Computed values

Formula  Functional  Remark  Result
F-43m GaAs(111)B on F-43m CdS(111)A, fit 3  hybrid DFT (HSE06)  not checked against measurements  VBO (GaAs relative to CdS) 1.72 eV; CBO (GaAs relative to CdS) 0.95 eV
F-43m InAs(110) on R-3c AlF3(11-20)  r²SCAN+rVV10 with HSE06 band edges  -  VBO (InAs relative to AlF3) 6.96 eV; CBO (InAs relative to AlF3) -3.50 eV
cubic BN (110)/ZnTe (110) stack  r²SCAN+rVV10 with HSE06 band edges  -  VBO (BN relative to ZnTe) -2.27 eV; CBO (BN relative to ZnTe) 1.48 eV
Nb2O5 (100)/AlNbO4 (20-1) stack  r²SCAN+rVV10 with HSE06 band edges  -  VBO (Nb2O5 relative to AlNbO4) -1.05 eV; CBO (Nb2O5 relative to AlNbO4) -2.05 eV
I4/mmm Sr3Ti2O7(001) on P-4m2 AlInAs2(001) [zincblende (100)]  r²SCAN+rVV10 with HSE06 band edges  -  VBO (Sr3Ti2O7 relative to AlInAs2) -2.60 eV; CBO (Sr3Ti2O7 relative to AlInAs2) -0.54 eV
CdZnTe2 (100) [zincblende (110)]/Zn2V2O7 (021) stack  r²SCAN+rVV10 with HSE06 band edges  -  VBO (CdZnTe2 relative to Zn2V2O7) 2.81 eV; CBO (CdZnTe2 relative to Zn2V2O7) 0.89 eV
MgB7 (001)/TiS2 (0001) stack  r²SCAN+rVV10 with HSE06 band edges  -  VBO (MgB7 relative to TiS2) -0.93 eV; CBO (MgB7 relative to TiS2) 0.60 eV
Sb2S3 (100)/BeTe (110) stack  r²SCAN+rVV10 with HSE06 band edges  -  VBO (Sb2S3 relative to BeTe) -1.41 eV; CBO (Sb2S3 relative to BeTe) -2.01 eV
I4/mmm Bi2O2Se(112) on Pmc21 AlInN2(110) [wurtzite (10-10)]  r²SCAN+rVV10 with HSE06 band edges  -  VBO (Bi2O2Se relative to AlInN2) 0.33 eV
LiH (100)/ZnSe (100) stack  r²SCAN+rVV10 with HSE06 band edges  -  VBO (LiH relative to ZnSe) -0.77 eV; CBO (LiH relative to ZnSe) 0.85 eV
InGaP2 (100) [zincblende (110)]/SiGe (110) stack  hybrid DFT (HSE06)  not checked against measurements  VBO (InGaP2 relative to SiGe) -0.63 eV; CBO (InGaP2 relative to SiGe) 0.14 eV
InSe (0001) [P63/mmc]/ScAlN2 (010) [wurtzite (10-10)] stack  r²SCAN+rVV10 with HSE06 band edges  -  VBO (InSe relative to ScAlN2) -0.49 eV; CBO (InSe relative to ScAlN2) -3.58 eV
F-43m AlAs(110) on Fd-3m Si(110)  r²SCAN+rVV10 with HSE06 band edges  -  VBO (AlAs relative to Si) -0.55 eV
Ge2Sb2Te5 (0001)/YOF (0001) stack  r²SCAN+rVV10 with HSE06 band edges  -  VBO (Ge2Sb2Te5 relative to YOF) 2.83 eV; CBO (Ge2Sb2Te5 relative to YOF) -3.50 eV
BaSe (100)/trigonal Si3N4 (10-10) stack  r²SCAN+rVV10 with HSE06 band edges  -  VBO (BaSe relative to Si3N4) 0.98 eV; CBO (BaSe relative to Si3N4) -2.50 eV
AlGaAs2 (112) [zincblende (110)]/ZnSnP2 (110) stack, fit 3  hybrid DFT (HSE06)  not checked against measurements  VBO (AlGaAs2 relative to ZnSnP2) 0.09 eV; CBO (AlGaAs2 relative to ZnSnP2) 0.13 eV